First-principles data

## amorphous Ga-Zn oxide (Ga:Zn = 1:2), Ga atom (bonded to 4 O; 3.63 Å from the defect) at interstitial H (charge -1; as H on metal; nearest metals Zn at 1.6 Å, Zn at 1.7 Å, Zn at 2.9 Å, Zn at 3.1 Å and Ga at 3.2 Å)
LAK on r2SCAN geometries results
remark: such values missed their lab check; a learned potential made the glass; usually not the lowest form at this charge
⁷¹Ga quadrupolar coupling constant C_Q: 5.6 MHz

## nonpolar orthorhombic Pbcn polymorph of ZrO2 at cation fractions of 12.5% Sc and 6.25% W, stress-free, Zr26Sc4W2O64 SQS supercell, one configuration
HSE06 on r2SCAN+rVV10 geometries results
remark: not checked against measurements
calculated Eg (counting any defect levels): 4.32 eV

## splitting of adsorbed methylcyclopentadienyl (MeCp*) into cyclo[C(CH2)CHCHCHCH]* and H*, on Ir(100)
harmonic transition-state theory on RPBE//rev-vdW-DF2 results
decadic logarithm of the forward rate coefficient in s⁻¹ at 200 °C: 6.3
decadic logarithm of the forward rate coefficient in s⁻¹ at 300 °C: 7.4
decadic logarithm of the forward rate coefficient in s⁻¹ at 400 °C: 8.2
lg(k_rev/s⁻¹) at 300 °C, site-normalised, unit coverages: 4.4

## amorphous ternary oxide containing gallium and zinc in a mole ratio of 2 to 1, O atom (bonded to 2 Ga and 1 Zn; 2.95 Å from the defect) at an O vacancy (charge +2; the missing O was bonded to 3 Ga; nearest metals Ga at 2.5 Å, Ga at 3.3 Å, Zn at 3.3 Å, Zn at 3.4 Å and Ga at 3.5 Å)
HSE06 on r2SCAN geometries results
remark: such values missed their lab check; a learned potential made the glass; includes a lasting rearrangement of the glass; the sign means little, as η is near 1
¹⁷O quadrupolar coupling constant C_Q: -5.59 MHz

## β-Si3N4(10-10) with 4.5 NH2 and 4.5 NH per nm², band of the antisymmetric C-H stretch of CH3 bonded to Si (6 modes per cell) at the reacting site after the step N-H* + SiMe3(NMe2) → N-SiMe3* + HNMe2, 1.3 nm² cell
GGA-PBEsol results
remark: the product may have lower forms
mean bond distance of the stretching bonds: 1.104 Å

## cubic Y2O3 (Ia-3), Ge on Y's site next to Si on Y's site, charge 0, C1 symmetry, local vibrational mode: the highest of 4, mainly a stretch of O-Si
r²SCAN results
normalized kinetic energy distribution (KED) weight in the mode for a neighboring O atom 1.65 Å away from the defect's Si: 0.50
fractional contribution of the defect's silicon atom to the kinetic energy of the mode: 0.44
normalized kinetic energy distribution (KED) weight in the mode for a neighboring O atom 1.69 Å away from the defect's Si: 0.03
angle between ⟨110⟩ and the displacement of the defect Si atom: 16 °

## SiO2 on polar-face GaN, added Cl atom (bonded to 2 Ga at 2.34 to 2.46 Å with an angle of 76°; 1.0 Å into the amorphous SiO2 from the interface at the Ga face (0001) of GaN) at a Ga dangling bond (backed by three N) with added Cl (charge 0; 0.1 Å into the amorphous SiO2 from the interface at the Ga face (0001) of GaN) in a stack
HSE06 ΔSCF results
remark: atoms' shifts narrowly missed their lab check; one small model of the interface
Cl 2p3/2 BE referenced to the GaN VBM (calibrated to a single experimental peak): 196.64 eV

## N on O's site near the interface of amorphous HfO2 on amorphous InGaZn4O7, 6.7 Å into the amorphous InGaZn4O7 from interface 1
TASK results
remark: one site in one model; a metastable level in HSE06; the glass itself may hold the carrier; includes a wider rearrangement of the stack; an unsure charge correction; its depth differs with its charge; the same calculation in HSE06 missed its lab check
+5/+4 CTL referenced to the VBM of amorphous InGaZn4O7: 0.90 eV
+4/+3 CTL referenced to the VBM of amorphous InGaZn4O7: 1.29 eV

## gas-phase Cr(C2H4)(CO)4 fragmentation yielding Cr(CO)4 and C2H4
ωB97M-V//ωB97X-D3(BJ) results
remark: not checked against measurements
bond strength (BDE, 0 K): 1.33 eV

## reaction Cu(hfac)(cod)(g) + 5/2 H2(g) + 4 O2(g) → Cu(s) + cod(g) + 5 CO2(g) + 6 HF(g), cod: 1,5-cyclooctadiene, hfac: hexafluoroacetylacetonate
ωB97M(2) with measured sublimation enthalpies results
remark: the same calculation in ωB97M-V missed its lab check
reaction enthalpy at 298 K: -19.93 eV

## the gas-phase insertion MoCl5 + GeH2 → Mo(GeH2Cl)Cl4
ωB97X-D3(BJ) results
bond length r(Mo–Cl) (reactant 1, reacting bond): 2.28 Å
MBO(Mo–Cl) for the reacting bond in the first reactant: 1.13
Hirshfeld stockholder charge of the first reactant's molybdenum atom: 0.65 e

## wurtzite gallium mononitride (P63mc), Be_Ga–O_N pair, most stable configuration of each charge state
HSE results
remark: not checked against measurements
change in defect formation energy at -1.5% volumetric strain under hydrostatic deformation, charge state 0: -117 meV
change in defect formation energy at +1.5% volumetric strain under hydrostatic deformation, charge state 0: 104 meV
formation energy at -2% (001) biaxial strain relative to the unstrained crystal, q = 0: -377 meV
formation energy at +2% (001) biaxial strain relative to the unstrained crystal, q = 0: 325 meV
change in defect formation energy at -1% strain under uniaxial stress along [100], charge state 0: -61 meV
change in defect formation energy at +1% strain under uniaxial stress along [100], charge state 0: 58 meV